We ran PBEsol on rescaled r2SCAN geometries on palladium monosilicide (Pnma) (remark: not checked against measurements) and found that its bulk ballistic conductance per area at 300 K (along [010]) is 0.499 ×10¹⁵ S/m².
When niobium disilicide (P6222) is calculated with PBEsol on rescaled r2SCAN geometries (remark: not checked against measurements), the bulk ballistic conductance per area at 300 K (along [11-2-3]) is 0.377 ×10¹⁵ S/m².
When Pd2Al3 (P-3m1) is calculated with RPBE on rescaled r2SCAN geometries (remark: not checked against measurements), the bulk ballistic conductance per area at 300 K (along [10-10]) is 0.560 ×10¹⁵ S/m².